First-principles data

| Formula | Symmetry | System | Method | Remark | Result |
|---|---|---|---|---|---|
| an isolated pair of neutral F and Ar atoms | - | lowest electronic state found, classical scattering by the repulsive part of the potential, F striking Ar at rest, by laboratory energy | scalar-relativistic r²SCAN | not checked against measurements | S$_n$ at 148 eV 140 eV Å²; S$_n$ at 443 eV 245 eV Å²; S$_n$ at 1476 eV 371 eV Å²; S$_n$ at 4427 eV 442 eV Å² |
| anatase TiO2 with 1 Mg for Ti and 1 O vacancy in 12 formula units | - | lowest arrangement found, stress-free, space group P1 | HSE06 on r²SCAN+rVV10 geometries | not checked against measurements | calculated band-gap energy 4.2 eV |
| RhAl | Pm$\bar{3}$m, #221 | free-standing 1.94 nm thick (100) film, 13 atomic layers thick, Al-terminated top and bottom, current in the [010] direction at 300 K | DFT-r2SCAN | not checked against measurements; magnetic here, unlike the bulk, perhaps spuriously | G$_{ball}$/W (ΔE$_F$ = -0.2 eV) 12.6 G₀/nm; G$_{ball}$/W (ΔE$_F$ = -0.1 eV) 13.4 G₀/nm; G$_{ball}$/W (ΔE$_F$ = +0.1 eV) 15.0 G₀/nm; G$_{ball}$/W (ΔE$_F$ = +0.2 eV) 16.2 G₀/nm |
| bare W(110) | - | reaction nPrCOOH → C4H7O* + O* + H* (in which further bonds part too; nPrCOOH = butanoic acid), 1.13 nm² cell | rev-vdW-DF2//r²SCAN+rVV10 | r2SCAN+rVV10 missed its lab check on barriers; the adsorbed molecule has a nearly broken bond | activation energy from the adsorbed state 0.60 eV |
| surface step Al(C$_2$H$_5$)$_2$* + TaI$_5$* → Al(C$_2$H$_5$)$_2$I* + TaI$_4$* on the aluminum-terminated (110) face of Al$_3$Ta | - | - | harmonic transition-state theory on r²SCAN+rVV10//rev-vdW-DF2 | the same calculation in rev-vdW-DF2 missed its lab check on barriers; a lower minimum lies just before the saddle; further bonds break past the saddle | common logarithm of the rate constant of the forward reaction in s⁻¹ per site, at 200 °C and unit coverages 13.0; common logarithm of the rate constant of the forward reaction in s⁻¹ per site, at 300 °C and unit coverages 13.1; common logarithm of the rate constant of the forward reaction in s⁻¹ per site, at 400 °C and unit coverages 13.1 |
| amorphous In-Ga-Zn oxide (In:Ga:Zn = 4:2:3) | - | Zn atom (bonded to 4 O at 1.92 to 2.11 Å), defect-free, quenched sample 6 | DFT-r2SCAN | such values missed their lab check; a learned potential made the glass | QCC C_Q for Zn-67 51.8 MHz; EFG asymmetry parameter η 0.28 |
| CH$_3$CH(CH$_2$)CH$_3$ detachment on Al/Co-terminated CoAl(110) (Al(CH$_3$CH(CH$_2$)CH$_3$)(acac) → Al(acac) + CH$_3$CH(CH$_2$)CH$_3$, all species adsorbed) | - | acac: acetylacetonate | optB88-vdW//rev-vdW-DF2 | this method puts whole depositions too far uphill; the program warned about an electronic state | ΔE$_{rxn}$ (species adsorbed separately) 0.31 eV |
| amorphous sp²-bonded BN | - | one Xe atom, at one cell's lowest site, centred 2.82 Å from the nearest atom of the undisturbed glass, closest contact Xe to N 3.09 Å | PBE0-D3(BJ) on r²SCAN+rVV10 geometries | not checked against measurements; the glass is a bond-switching model | E(host + dissolved gas) − E(host) − E(free gas) 0.30 eV |
| Si(OH)$_3$–OSi(OH)$_3$ + H2O (aqueous Si–O cleavage, SiO$_2$ cluster model) | - | 1 further explicit water, in pure water, associative path | ωB97M-V/SMD//B3LYP-D4 | this method missed its lab check | electronic energy of the reactant complex relative to the isolated reactants -50.4 kJ mol⁻¹; relative electronic energy of TS1 (Si–O bond forming, separated reactants = 0) -0.4 kJ mol⁻¹; ΔE$_{el}$(separated reactants → intermediate adduct) -4.6 kJ mol⁻¹; ΔE$_{el}$(TS2, Si–O cleavage + 2 H transfers) vs. separated reactants 45.3 kJ mol⁻¹; E$_{elec}$(PC) rel. to isolated reactants -30.5 kJ mol⁻¹ |
| OH-covered Cu$_2$O(100) (5.6 bridging OH per nm²), a model for native Cu oxide | - | reaction Hf(NMe2)4 → Hf(NMe2)3* + NMe2* (Hf(NMe2)4 = tetrakis(dimethylamido)hafnium) at a full inhibitor layer of aniline (bound by aniline + OH* → C6H6N* + H2O; 4.2 per nm²), 1.43 nm² periodic slab, gas held at 10 Pa | transition-state theory on rev-vdW-DF2//r²SCAN+rVV10 | not checked against measurements; from a constrained structure, not a true saddle; with estimated vibrations | common logarithm of the forward reaction rate coefficient (per second, from the adsorbed state) at 250 °C -43.6 |
| polar orthorhombic (Pca21) Hf0.5Zr0.5O2 with Y on 12.5% of the cation sites, Ge on 6.25% of the cation sites and compensating vacancies on 3.12% of the O sites | - | stress-free, one quasi-random Hf13Zr13Y4Ge2O62 cell | DFT-PBEsol | not checked against measurements | ⟨ε$_∞$⟩ 5.09 |
| single Mo adatom on the Co(0001) surface alloy with 25 at.% Mg in the outermost layer | - | - | RPBE | not checked against measurements; the adatom is metastable, as it's lower once it enters or rearranges the surface; a lower route may have been missed; the added element's arrangement is assumed | exchange diffusion barrier with a surface atom 1.340 eV |
| the aqueous cleavage of the Si-O bond of Si(NHSiH3)(OSiH3)(OH)-OSiH3 (a cluster model of silicon oxynitride) by HF2⁻ | - | 3 further explicit waters, etchant at 1 mol/L, associative path | LC-ωPBE-D3(BJ)/SMD//B3LYP-D4 | this method missed its lab check | activation free energy at 25 °C (largest rise from the reactants or any earlier minimum) 50.4 kJ mol⁻¹; log10 of the reaction rate per bond in 1/s from the Eyring equation at 25 °C with 1 M etchant 4.0 |
| Si$_3$N$_4$(0001) (β phase, NH$_2$: 6.0 nm⁻², NH: 6.0 nm⁻²) | - | surface N atom (bonded to Si, and to W of the adsorbate; accepting an H bond from N; level with the adsorbate-free surface's top heavy atom) beside the adsorbed product of the step N-WF5* + NH3 → N-WF4(NH2)* + HF (earlier: WF6 binds at N-H and loses F as HF), coverage = 0.67/nm2 | PBEsol ΔSCF on r²SCAN+rVV10 geometries | its lab check passed, but had no case like this; the product may have lower forms | N 1s core-electron binding energy (CEBE) from the adsorbate-free substrate's vacuum level on a scale anchored to one measured line 400.71 eV; N 1s binding energy shift relative to the substrate peak 0.16 eV |
| am-HfO$_2$ with a surface OH concentration of 6.7 per nm² | - | C atom (bonded to 2 H and 2 C; level with the adsorbate-free surface's top heavy atom) of intact adsorbed BuSH, coverage = 0.84/nm2 | r²SCAN on r²SCAN+rVV10 geometries | one small patch, and a learned potential made the glass | Bader atomic charge q(C) in the electronic ground state 0.04 e; C Bader charge (core-hole state, incl. hole charge) -1.08 e; core-hole-induced increase in the adsorbate's Bader electron count (overestimates CT) 0.08 |
| gaseous W(C6H6)⁺ | - | doublet, cation of: (benzene)tungsten | ωB97X-D3(BJ) | - | charge on the W atom from Hirshfeld population analysis (HPA) 0.71 e; Hirshfeld charge on the benzene ligand 0.29 e; Hirshfeld spin population on the W atom 0.95; Hirshfeld spin population on the benzene ligand 0.05 |